We ran hybrid DFT (HSE06) on a V_O filled by one H in amorphous Sn-Zn-O, Sn:Zn = 1:2 (remark: a learned potential made the glass; not checked against measurements; leaves out levels buried in the valence band; some of its traps are shallow in r2SCAN, and may ionise in a larger cell) and found that its std. dev. over sites of the occupied defect KS level, charge -1 is 0.54 eV.